Calculated properties

RuGa$_{31}$Sb$_{24}$As$_8$ in Cm, no. 8 by r2SCAN+rVV10 → shear modulus 35 GPa, Young's modulus 88 GPa